r2SCAN predicts that a randomly mixed alloy of YBiIr2O7 (Fd-3m) has a volume per atom of 12.2 Å³/atom.

r2SCAN gives a random alloy of Ca0.108Mg0.892O (Fm-3m) a volume per atom of 9.8 Å³/atom.